Calculated properties

Within PBEsol, a (100) film of TiCoPtGa (about 10 Å thick, with Al for the outermost Ga) is found to have a ⟨d_NN⟩ of 2.528 Å, a vertical distance between the top and bottom atoms of 8.192 Å and a shortest interatomic distance between a substituted site and the remainder of the film of 2.598 Å.
TaSb (P2_13, cubic) was studied in r²SCAN, where its K_0 equals 155 GPa.
Within HSE06, a (100)-oriented CdHg4STe4 surface (Imm2, orthorhombic) (film thickness 4.5 Å) is found to have a CBM depth below vacuum of 3.52 eV.
Neutral antisite tellurium on the iodine sublattice (Te_{I}) in Cs2TeCl4I2 (I4/m, tetragonal) (supercell of 36 atoms) was studied in r²SCAN, where its total magnetization of the cell equals 1 Bohr magnetons and its largest atomic spin magnetic moment equals 0.574 Bohr magnetons.
An arsenic substitutional on selenium (As_{Se}) in YSeF (P6_3/mmc, hexagonal) (1 out of 8) was studied in LAK (remark: doubtful: the moment doesn't fit the electron count, so bands are partly filled on this k-mesh), where its total magnetization of the cell equals 0.852 Bohr magnetons and its largest atomic spin magnetic moment equals 0.277 Bohr magnetons.
Within optB86b-vdW, Nb substituting for Al in AgAlO2 (P63/mmc) (1 in 8) (remark: doubtful: it includes the strain energy of another functional's geometry) is found to have a ΔE_sub of 3.86 eV.
Within LAK, a bismuth substitutional on arsenic (Bi_{As}) in c-BAs (1 out of 27) is found to have a ΔE_sub of 3.00 eV.
Within r2SCAN+D4, a (11-20)-oriented Ag3Cu surface (P-6m2, hexagonal) (film thickness 8.4 Å) is found to have a density of states N(E) averaged over approximately E_F ± 0.2 eV of 0.270 states/eV per atom.
Within r²SCAN, RhPt5 (Cmmm, orthorhombic) is found to have a lattice parameter a of 3.913 Å, a unit-cell parameter b of 11.77 Å, a c lattice constant of 3.916 Å, a ρ of 19.85 g/cm³, a ⟨d_NN⟩ of 2.757 Å and a shortest interatomic contact of 2.756 Å.
Within PBEsol+DMFT, a (11-20)-oriented Co4PtNi surface (P6/mmm, hexagonal) (film thickness 8.0 Å) is found to have a calculated band gap of 0.00 eV.
a (11-20)-oriented BaInGe surface (P3m1, trigonal) (film thickness 4.6 Å) was studied in HSE06, where its workfunction equals 3.23 eV.
Within r²SCAN, In3GaAs2Sb2 (C2/m, monoclinic) (remark: doubtful: it includes the strain energy of another functional's geometry) is found to have a formation energy per atom of -0.05 eV/atom.
Within mTASK, WRhPt (I4mm) is found to have a density of states N(E) averaged over approximately E_F ± 0.2 eV of 0.657 states/eV per atom and an average v_F of 5.646 10⁵ m/s.
a (11-20)-oriented FeCo2Ni2 surface (R3m, rhombohedral) (film thickness 7.4 Å) was studied in LDA, where its density of states N(E) averaged over approximately E_F ± 0.2 eV equals 1.351 states/eV per atom, its spin polarization ratio near the Fermi energy equals -71.22 % and its largest atomic spin magnetic moment equals 3.072 Bohr magnetons.
Within HSE06, a (10-10) thin film of La6In2Sb (~8 Å thick, indexed on the ordered crystal's axes, outermost In replaced by Ga) is found to have a calculated band gap of 0.00 eV.
In experiments on ZrN (Fm-3m), the formation enthalpy is -1.89 eV/atom (298 K). Within AM05, cubic ZrN is found to have a formation energy per atom of -2.07 eV/atom.
Within r²SCAN, a (11-20) thin film of LaZrPd2Sb2 (~9 Å thick, indexed on the ordered crystal's axes, outermost La replaced by Gd) is found to have a magnetic moment per atom of 0.75 μB per atom.
a (010)-oriented ZrTaW2C4 surface (P2_1/m, monoclinic) (film thickness 7.8 Å) was studied in PBEsol, where its density of states N(E) averaged over approximately E_F ± 0.2 eV equals 0.478 states/eV per atom.
Within PBEsol, a neutral Ge-on-Si antisite (next to 3 C and 1 Ge) in Si3C2Ge (C222) (24-atom cell) is found to have an average outward relaxation of the first-neighbor shell around the defect of 0.072 Å and a maximum host-atom displacement of 0.085 Å.
HgZn4S3Te2 (Cm) was studied in PET-OMat-S (machine-learned potential), where its K_0 equals 52 GPa.
Within AM05, a (11-20)-oriented Y3C2 surface (R-3m, rhombohedral) (film thickness 9.0 Å) (remark: doubtful: it includes the strain energy of another functional's geometry) is found to have a surface energy γ of 1.58 J/m^2.
A cadmium substitutional on gold (Cd_{Au}) (next to 2 Au and 8 Cu) in Au5Cu4Al (P4/mmm, tetragonal) (1 out of 20) was studied in r²SCAN, where its lattice parameter a equals 3.198 Å, its c lattice constant equals 14.50 Å, its ⟨d⟩ from the doped site to its 10 NNs equals 2.744 Å and its relative change in volume per atom equals 0.314 %.
Neutral antisite calcium on the selenium sublattice (Ca_{Se}) (next to 3 Ca and 3 La) in Ca3La5Se8 (R-3m, rhombohedral) (supercell of 32 atoms) was studied in OFR2, where its density of states N(E) averaged over approximately E_F ± 0.4 eV equals 0.521 states/eV per atom.
NbSe2Br2 (C2/m, monoclinic) was studied in r2SCAN+D3(BJ)-ATM (remark: doubtful), where its electron effective mass equals 0.80 m_e.
O substituting for N in Ga7N3As4 (R3) (1 in 6) was studied in r²SCAN, where its lattice parameter a equals 9.606 Å, its c lattice constant equals 9.085 Å and its relative change in volume per atom equals 1.543 %.
A (001) thin film of Ca2ScO3 (around 10 Å thick, {110} surface in the parent cubic setting) was studied in vdW-DF-cx, where its density of states N(E) averaged over approximately E_F ± 0.2 eV equals 0.329 states/eV per atom.
A neutral fluorine interstitial (F_{i}) in MgTe (R-3m, rhombohedral) (28-atom cell, Mg-rich growth conditions) was studied in SevenNet-0 (machine-learned potential) (remark: doubtful: it includes the strain energy of another functional's geometry), where its E_f equals -3.87 eV.
Pt4In (I4/m, tetragonal) was studied in r²SCAN, where its lattice parameter a equals 6.302 Å, its c lattice constant equals 4.055 Å, its ρ equals 18.46 g/cm³, its ⟨d_NN⟩ equals 2.780 Å and its shortest interatomic contact equals 2.770 Å.
ZrPd6Au2 (C2/m, monoclinic) was studied in LDA, where its density of states N(E) averaged over approximately E_F ± 0.4 eV equals 0.586 states/eV per atom.
Within r²SCAN, a (110)-oriented BaHg2 surface (Imma, orthorhombic) (film thickness 4.3 Å) is found to have a surface energy γ of 0.53 J/m^2.
Within PBEsol, Y2Sc6SbAs7 (Imm2) is found to have an E_mix (ref. YSc3Sb4 and YSc3As4, both Cmmm) of 20.01 meV/atom.
Within r²SCAN, Au substituting for Co in CoNi3Al4 (P4/mmm) (1 in 8) is found to have a lattice parameter a of 5.726 Å, a c lattice constant of 2.892 Å, a ⟨d⟩ from the doped site to its 8 NNs of 2.585 Å and a relative change in volume per atom of 1.251 %.